Simulation summary

a 5-layer stack of MoS2 in AbA BcB CaC AcA CaC stacking, sites lettered from the bottom, anions in capitals by optB86b-vdW (remark: not checked against measurements) => E_VBM − E_vac (top side) -5.530 eV, conduction band minimum relative to the top vacuum level -4.558 eV
van der Waals stack of 6 WSe₂ monolayers arranged as AbA/BcB/AbA/BcB/AbA/BcB, stacking sequence read from the bottom up, capital letters denote anions by optB86b-vdW (remark: not checked against measurements) => E_VBM − E_vac (top side) -5.062 eV, conduction band minimum relative to the top vacuum level -4.000 eV
4 ML WS₂ with layer sequence (AbA)(BcB)(CaC)(AbA), stacking sequence read from the bottom up, capital letters denote anions by DFT-LDA (remark: not checked against measurements) => E_VBM − E_vac (top side) -5.400 eV, conduction band minimum relative to the top vacuum level -4.422 eV
5-layer stack of BN in Ab Ba Ac Ba Ab stacking, stacking sequence read from the bottom up, capital letters denote anions by optB86b-vdW (remark: not checked against measurements) => E_VBM − E_vac (top side) -6.007 eV, conduction band minimum relative to the top vacuum level -1.714 eV
a bilayer of α-In2Se3 (fourfold side up) on α-In2Se3 (fourfold side down) in AbBcA BaCcB stacking, under a vertical pressure of 1 GPa, sites lettered from the bottom, anions in capitals by DFT-LDA (remark: not checked against measurements; a layer's own planes slip at some shifts, so it may keep its form only by symmetry) => E_VBM − E_vac (top side) -5.007 eV, conduction band minimum relative to the top vacuum level -4.617 eV